Simulation summary

According to r2SCAN+rVV10, a polar o-phase (Pca21) ZrO$_{2}$ (010) film with 6 layers of metal ions and vacuum on both sides (polar axis c, at -1.5% biaxial strain, bare) (remark: not checked against measurements) has a mean cation Bader charge in cation layer 1 (counted from the surface, mean of both faces) of 2.59 e, a mean cation Bader charge in cation layer 2 (counted from the surface, mean of both faces) of 2.67 e and a mean cation Bader charge in cation layer 3 (counted from the surface, mean of both faces) of 2.68 e. At the r2SCAN+rVV10 level, a polar o-phase (Pca21) Hf$_{0.5}$Zr$_{0.5}$O$_{2}$ (001) film with 6 layers of metal ions and vacuum on both sides (polar axis c, Hf and Zr in alternate planes, with 2 × (O replaced by NH) on each face per 26 Å² cell, faces named by its polarization as cut) (remark: not checked against measurements; the film left that phase as it relaxed, and what it became depends on the search) shows a mean cation Bader charge in cation layer 1 (counted from the polarization's positive face) of 2.52 e, a mean cation Bader charge in cation layer 2 (counted from the polarization's positive face) of 2.63 e, a mean cation Bader charge in cation layer 3 (counted from the polarization's positive face) of 2.66 e, a mean cation Bader charge in cation layer 4 (counted from the polarization's positive face) of 2.66 e, a mean cation Bader charge in cation layer 5 (counted from the polarization's positive face) of 2.63 e and a mean cation Bader charge in cation layer 6 (counted from the polarization's positive face) of 2.52 e. According to r2SCAN+rVV10, a polar o-phase (Pca21) HfO$_{2}$ (110) film with 7 layers of metal ions and vacuum on both sides (polar axis c, bare) (remark: not checked against measurements) has a mean cation Bader charge in cation layer 1 (counted from the face with the higher vacuum level) of 2.58 e, a mean cation Bader charge in cation layer 2 (counted from the face with the higher vacuum level) of 2.65 e, a mean cation Bader charge in cation layer 3 (counted from the face with the higher vacuum level) of 2.66 e, a mean cation Bader charge in cation layer 4 (counted from the face with the higher vacuum level) of 2.66 e, a mean cation Bader charge in cation layer 5 (counted from the face with the higher vacuum level) of 2.66 e and a mean cation Bader charge in cation layer 6 (counted from the face with the higher vacuum level) of 2.65 e.